Calculated properties

rev-vdW-DF2 predicts that TiCl4 adsorbed on the C2H5-precovered Al-terminated Al3Ti(110) surface (5.7 C2H5/nm²) (periodic surface cell of 1.4 square nanometres) (remark: this method missed its lab check on clean surfaces; it binds differently on the clean surface) has a ΔΔE_ads vs. clean surface (positive = weaker binding) of 1.97 eV. harmonic transition-state theory on optB88-vdW//rev-vdW-DF2 predicts that the reaction of adsorbed RhCl(CO)2 with adsorbed BH2 to form adsorbed Rh(CO)2 and BH2Cl on Rh(100) (remark: the same calculation in rev-vdW-DF2 missed its lab check on barriers; only an estimate, as no saddle converged; further bonds break past the saddle) has a log10 of the forward reaction rate per site in s⁻¹ at unit coverages and 200 °C of 1.0, a log10 of the forward reaction rate per site in s⁻¹ at unit coverages and 300 °C of 3.1, a log10 of the forward reaction rate per site in s⁻¹ at unit coverages and 400 °C of 4.5 and a log10 of the site-normalized backward rate constant in s⁻¹ at unit coverages, 300 °C of 9.0. HSE06 at r²SCAN's lattice gives the aluminum-nitrogen pair (Al_{Y}–N_{O}) in bixbyite O3Y2 (charge +4, C1 symmetry, local vibrational mode: the 3rd highest of 6) (remark: its lab check passed, but had no case like this) an ω_harm of 831 cm^-1. r2SCAN meta-GGA predicts that a suspended (001)-oriented film, 1.17 nm in thickness, of AsTa (No. 109) (non-symmetric slab, 8 layers of atoms, tantalum-terminated upper face decorated with ordered nitrogen adatoms at an areal density of 8.4 nm⁻²) (remark: not checked against measurements; for the clean film: magnetic here, unlike the bulk, perhaps spuriously) has an E_ads per N atom (vs. ½ N2, negative = exothermic, ZPE excluded) of -1.40 eV. rev-vdW-DF2 on r²SCAN+rVV10 geometries gives one Ar atom in amorphous Hf2Si2O5N2 (at one cell's bottleneck, in a ring of 4 Hf, 1 Si and 5 O atoms, centred 1.85 Å from the nearest atom of the undisturbed glass, closest contact Ar to Hf 2.42 Å) (remark: not checked against measurements; a learned potential made the glass; bonds of the glass change) a permeation barrier (highest point on the lowest-barrier path through the glass, relative to the free gas) of 4.49 eV and an overall diffusion barrier along the optimal minimum-energy path (MEP) through the glass, referenced to the lowest-energy site of 3.53 eV. optB88-vdW on rev-vdW-DF2 geometries gives an ordered monolayer of the alcohol C12H26O (R-OH → RO* + H*, R = dodecyl, H* on a surface anion) on clean monoclinic ZrO2(001) (areal density 3.73 nm⁻², 1-molecule supercell) (remark: not checked against measurements; the surface may rebuild to a lower form) a ΔE_rxn per molecule (vs uncoated surface + gas, negative if favourable) of -3.31 eV. r2SCAN meta-GGA predicts that interstitial Br in CaF2 (Fm-3m) (in the lowest form on its migration path) (remark: not checked against measurements) has a relaxation volume of the defect with charge -1, electron chemical potential at the VBM of 38.3 Å3 and an Ω_rel for q = -1 with EF at the conduction-band minimum of 27.6 Å3. DD-RSH-CAM predicts that zirconium on the gallium site in Al3GaP4 (No. 215) (ordered alloy) has a d_min(Zr–P), q = +1 of 2.51 angstrom, a displacement of Zr from the lattice site in charge state +1 of 0.02 angstrom, a d_min(Zr–P), q = 0 of 2.53 angstrom and a displacement of Zr from the lattice site in charge state 0 of 0.01 angstrom. r²SCAN ΔSCF on HSE06 geometries predicts that an O atom (bonded to 1 Si at 1.60 Å and 1 Al at 1.74 Å with an angle of 134°; 2.5 Å from the defect's centre; 1.2 Å into the amorphous SiO2 from the interface) at an O vacancy with added H (charge +1; 1.1 Å into the amorphous Al2O3 from the interface) in a stack of amorphous Al2O3 on amorphous SiO2 (remark: atoms' shifts narrowly missed their lab check; one small model of the interface) has an O 1s chemical shift relative to the same atom in the absence of the defect of 0.72 eV. r²SCAN molecular dynamics gives the recoil ejection of Ti from the surface of TiN(100) slab, bare before N was replaced by 2 O at 8.4 per nm² (Ti bonded to 4 O atoms of the slab and 0.61 Å lower than the highest atom, initial velocity along the outward normal, 0.71 nm² supercell, T = 0 K) (remark: not checked against measurements; the free atom's calculated spin isn't the real one's) an estimated asymptotic outward kinetic energy of Ti for an initial recoil energy of 15.6 eV of 0.62 eV and an estimated asymptotic outward kinetic energy of Ti for an initial recoil energy of 21.43 eV of 7.00 eV. CCSD(T)//ωB97X-D3(BJ) gives the gas-phase dissociative electron attachment e⁻ + GeCl3(OEt) → GeCl2(OEt) + Cl⁻ (remark: not checked against measurements) a thermodynamic energy threshold E_thr at 0 K of 0.44 eV. RPBE on rescaled r²SCAN geometries gives a free-standing 1.24 nm thick (010) film of TiSi2 (Fddd) (with a the shortest axis and c the longest, 18 atomic layers, both faces Si-terminated and cut 0.72 Å above the next Ti layer, with 4.9 Cl atoms/nm² adsorbed in an ordered layer on the top face, 300 K, current along [100]) (remark: not checked against measurements) a ballistic-limit G/W (chemical potential shift Δμ = -0.2 eV) of 8.35 G₀/nm, a ballistic-limit G/W (chemical potential shift Δμ = -0.1 eV) of 7.91 G₀/nm, a ballistic-limit G/W (chemical potential shift Δμ = +0.1 eV) of 6.25 G₀/nm and a ballistic-limit G/W (chemical potential shift Δμ = +0.2 eV) of 6.08 G₀/nm. r²SCAN with half a core hole gives the O atom (of those within 4 Å) whose 1s level changes most at an O vacancy (charge +2) in amorphous 4:2:3 indium-gallium-zinc oxide (remark: such values missed their lab check; a learned potential made the glass; some sites aren't minima in HSE06; some sites include a lasting rearrangement of the glass) a site-to-site variation in the centroid shift of the oxygen K-edge absorption spectrum (1σ, 24 sites) of 0.23 eV, a centroid shift of the O K-edge X-ray absorption, same atom with versus without the defect, mean over 5 sites bonded to 2 In, 1 Ga and 1 Zn of 0.02 eV, a site-matched ΔEc of the O K edge relative to the pristine host, averaged over 3 sites bonded to 3 In of -0.09 eV and a 3-site average of the K-edge NEXAFS centroid shift for O bonded to 3 In and 1 Zn, with respect to the same atom in the defect-free cell of -0.18 eV. RPBE gives C11b WSi2 with Sn substituted on W sites at the (114)[1-10] symmetric tilt grain boundary (1 solute atom per 0.82 nm²) (remark: not checked against measurements) a Δ(2γ_int) per solute atom in the Rice-Wang model, solute at its most stable site on either fracture surface (negative = embrittling) of -3.46 eV. binary-encounter-Bethe (BEB) theory on G0W0 levels//ωB97X-D3(BJ) predicts that gaseous Ga(C5Me5) (name: (pentamethylcyclopentadienyl)gallium) (remark: this method missed its lab check) has a σ_max (total electron-impact ionization) of 30.5 Å². r2SCAN meta-GGA gives a Zn atom (bonded to 4 O; 3.88 Å from the defect) at interstitial H (charge +1; as a hydroxyl; nearest metals Zn at 2.2 Å, Zn at 2.6 Å, Ga at 2.7 Å, Ga at 2.8 Å and In at 2.9 Å) in amorphous 1:2:1 indium-gallium-zinc oxide (remark: not checked against measurements; a learned potential made the glass; without the cell's charged background, about 0.2 eV higher per unit of positive charge; with the core hole its sign may differ) an initial-state Zn 1s binding energy relative to the average for zinc in the defect-free film of 0.44 eV and a Zn 1s BE shift (initial state only, same atom, defective minus pristine) of 0.02 eV. ωB97M-V/SMD//B3LYP-D4 gives the first intermediate in the aqueous cleavage of the Ti-N bond of Ti(OH)3-NHTi(OH)3 (a cluster model of the oxidised surface of a nitride of Ti) by HO2⁻ (keeping its O-O bond) (3 further explicit waters, etchant at 1 mol/L, a path on which the metal first binds the new group; at this point: with the bond whole and a new group other than water on the metal) a WBI of the Ti–N bond to the leaving group of 0.50. B2GP-PLYP-D3(BJ)//ωB97X-D3(BJ) gives the gas-phase dissociative ionization e⁻ + LaCp2Br → LaCpBr + Cp⁺ + 2 e⁻ (remark: not checked against measurements) a thermodynamic energy threshold E_thr at 0 K of 12.79 eV. HSE06 on r²SCAN+rVV10 geometries predicts that 2H-phase WS2 (P63/mmc) with 3.12% V-for-W substitution (dopant concentration 5.7×10²⁰ cm⁻³) (bulk layered material, ordered neutral dopants, lattice constants fixed at pristine r2SCAN+rVV10 values, SOC neglected) (remark: this method missed its lab check) has an optical mass m_opt of the pristine host in the rigid-band approximation (RBA) at equivalent hole doping of 0.715 m0 and an unscreened free-carrier plasma energy from rigid emptying of the undoped host's valence bands to the same hole concentration of 1.05 eV. r²SCAN on HSE06 geometries gives vanadium on the gallium site in GaInO4Zn (No. 10) (Ga and Zn ordered in rows, charge 0, spin 1, about Cs symmetry, nucleus: In with 6 O at 2.16 to 2.23 Å, 3.64 Å from the atom with the most spin) a CQ(¹¹⁵In) of 181 MHz and a site spin magnetisation (Voronoi-cell integration) of 0.002 electrons. HSE06 + one-dimensional multiphonon theory gives phosphorus on the aluminum site in wurtzite AlN (spin-polarized, total moment 1 μB at charge state +1 and 0 μB at charge state 0, not the lowest-energy structure but a metastable one at charge state +1) (remark: one charge is never the lowest (negative U); depends on where the coupling is taken; such values missed their lab check badly, and real capture can be far faster) a direct multiphonon hole capture cross-section at room temperature, charge state 0 of 3.7e-20 cm², a direct multiphonon hole capture cross-section at 150 K, charge state 0 of 2.7e-20 cm², a direct multiphonon hole capture cross-section at 450 K, charge state 0 of 8.7e-20 cm², a direct multiphonon rate coefficient for hole capture at room temperature into the defect with initial charge q = 0 of 3.4e-13 cm³/s and an Ea of the hole-capture cross-section σp(T) around 300 K (initial charge state q = 0) of 0.04 eV. r²SCAN ΔSCF on r²SCAN+rVV10 geometries gives an Al atom (bonded to 3 C, and to O of the surface) of intact adsorbed Al(iPr)3 on SiO2(101) (α-cristobalite, single SiOH: 4.9 nm⁻²) (adsorbed at a surface density of 0.61 × 10¹⁴ per cm²) (remark: not checked against measurements) a core-level Al 2p3/2 binding-energy shift (relative to Al bonded to 3 C in gaseous Al(iPr)3) of -1.31 eV, an initial-state part of the Al 2p3/2 shift (relative to Al bonded to 3 C in gaseous Al(iPr)3) of -0.65 eV and a final-state (screening) part of the Al 2p3/2 shift (relative to Al bonded to 3 C in gaseous Al(iPr)3) of -0.66 eV. r²SCAN on r²SCAN+rVV10 geometries gives one Ar atom in amorphous phase of HfAl2O5 (at one cell's bottleneck, in a ring of 4 Al, 1 Hf and 5 O atoms, centred 1.84 Å from the nearest atom of the undisturbed glass, closest contact Ar to O 2.38 Å) (remark: not checked against measurements; a learned potential made the glass) a permeation barrier (highest point on the lowest-barrier path through the glass, relative to the free gas) of 5.00 eV. harmonic transition-state theory on r²SCAN+rVV10//rev-vdW-DF2 gives the reaction Ti(CH3)Cl3* → Ti(CH2)Cl3* + H* on Al-terminated γ-TiAl(110) precovered with 6.6 C2H5 per nm² (periodic surface cell of 1.37 square nanometres) (remark: the same calculation in rev-vdW-DF2 missed its lab check on clean surfaces' barriers; the surface itself rearranges; an adsorbed state may be short-lived; the layer rearranges into a higher form than its reference, and a lower one may exist; may include a further rebuilding of the surface; the slab's lower magnetic state isn't used; may be too fast, as any rise to the separated fragments isn't counted) a log₁₀ of the forward rate constant kf (s⁻¹) at 200 °C of -17.0, a log₁₀ of the forward rate constant kf (s⁻¹) at 300 °C of -12.0 and a log₁₀ of the forward rate constant kf (s⁻¹) at 400 °C of -8.4. rev-vdW-DF2 gives AlH(CH3)2* → AlH(CH3)* + CH3* on Al/Ni-terminated NiAl(110) with 22.4 Ni/nm² preadsorbed (periodic surface cell of 0.94 square nanometres) (remark: this method missed its lab check on clean surfaces' barriers; the surface itself rearranges; the program warned about an electronic state; the layer rearranges into a higher form than its reference, and a lower one may exist; an adsorbed state may be short-lived; it may split as it lands) an activation energy from the adsorbed reactant of 0.29 eV. PBEsol ΔSCF on r²SCAN+rVV10 geometries predicts that an I atom (bonded to Hf, and to Si of the surface) of intact adsorbed HfI4 on clean (010) face of orthorhombic NiSi (Pnma, shortest axis b) (adsorbed at a surface density of 0.89 × 10¹⁴ per cm²) (remark: not checked against measurements; the thin slab distorts; the surface is metastable, as it has a lower form; partly dissociated, with a bond stretched by over 18%; at best metastable, as a reacted form is lower) has a BE(I 3d5/2) + Φ(adsorbate-free surface) − BE(I 3d5/2, I bonded to Hf in HfI4 gas) of -2.06 eV. ωB97M-V//r²SCAN+rVV10 predicts that the reaction Hf(en)* + 4 F* → Hf vacancy + HfF4(en)(g) (en = ethylenediamine) at a top Hf atom (originally bonded to 6 F; already out on the surface, 6.3 Å from its lattice site) on fluorinated monoclinic HfO2(-111), with 18.3 F per nm² (in a rebuilt form of the surface, 1.31 nm² cell) (remark: not checked against measurements; includes a rearrangement of the surface; the surface has many rebuilt forms, and lower ones may exist; the surface is metastable, as it has a lower form) has an energy to desorb the etch product of 3.67 eV. r2SCAN meta-GGA predicts that a Ga atom (bonded to 4 O; to 5 O without the defect; 2.05 Å from the defect) at an O vacancy (charge 0; the missing O was bonded to 3 Ga; nearest metals Ga at 1.5 Å, Ga at 1.6 Å, Ga at 2.1 Å, Ga at 3.3 Å and Ga at 3.4 Å) in In-Ga-O in the amorphous phase (In:Ga at. ratio 1:5) (remark: such values missed their lab check; a learned potential made the glass; the sign means little, as η is near 1) has a ⁷¹Ga NMR quadrupolar coupling parameter C_Q of 20.4 MHz and an electric field gradient asymmetry parameter of 0.97. r²SCAN+rVV10 predicts that a short-circuited W(110)/ZrO2(001)/W(110) capacitor with a polar Pca2_1 film (8 cation planes thick, bcc W strained to fit the film, abrupt single-domain model, polarization counted from cubic fluorite, with 1 O added for each outermost cation at its top interface, polarized away from the top interface, planes counted from the interface that the polarization points away from) (remark: not checked against measurements) has a DOS at the Fermi level in cation layer 7 of 0.0082 per eV per cation and a DOS at the Fermi level in cation layer 8 of 0.20 per eV per cation. r²SCAN+rVV10 gives the etch step (*Ge)(*GeH)2Ge• + Br2(g) → (*Ge)(*GeH)2GeBr + Br(g) (the dangling bond taking Br from Br2) on Ge(110), with one H on each top Ge atom (1.36 nm² cell) (remark: without the halogen atom's spin-orbit coupling) a change in zero-point energy upon adsorption, before reaction of 0.01 eV and a vibrational zero-point energy of the separated products relative to that of the separated reactants of 0.01 eV. ωB97X-D3(BJ) predicts that an intermediate of the gas-phase reaction Hf(N(CH3)2)3Cp + Si(NH2)4 → Hf(N(CH3)2)2(NH2)Cp + Si(NH2)3(N(CH3)2) (singlet, with both the old and the new bonds; second reactant: a molecular model of an amino group; surface modeled: silicon nitride) has a r(Si–N) for the bond made in the reaction of 1.98 angstrom and a Mayer bond order for the silicon–nitrogen bond established in the course of the reaction of 0.72. r²SCAN ΔSCF gives Si on N's site next to Ti on Si's site in β-Si3N4 (P63/m) (charge +1, on the N site with 3 Si at 1.73 Å, atom: Si with 1 N at 2.02 Å, 2 Si at 2.21 Å and 1 Ti at 2.43 Å, part of the defect) (remark: such values missed their lab check; the frozen core may make Si's shifts 10 to 20% too large) a binding-energy shift of the Si 2p photoemission peak from its position in the defect-free material of -2.40 eV, an initial-state component of the silicon 2p XPS chemical shift, referenced to the defect-free host of -1.57 eV and a final-state relaxation contribution to the Si 2p BE shift from the perfect-lattice value of -0.83 eV.